Calculated properties

Pd₁₀CdGaAs₂ [Pmmm], (100) biaxial strain, ε_∥ = +1%, ε_⊥ = 0 | r2SCAN meta-GGA | calculated bandgap 0.00 eV